According to RPBE, the tetragonal Tl2LuCa (100) surface [#123] (remark: on the LuTl side of (100), next to Ca, Lu and Tl) has a dissociation barrier of adsorbed N2 (RPBE) of 0.23 eV and a RPBE energy of N2 fragments coadsorbed on neighboring sites of -1.51 eV.
According to r2SCAN meta-GGA, K2BeSiS4 [C2] has a calculated energy band gap of 3.7 eV.
At the r2SCAN meta-GGA level, rhombohedral ordered W1.5Mo1.5Te4 [#146] shows a modulus of rigidity of 15 GPa and an elastic modulus (E) of 40 GPa.
According to r2SCAN meta-GGA, hexagonal Al2Ta3Ti5B4C4 [#194] has a volume of 11 A^3/atom.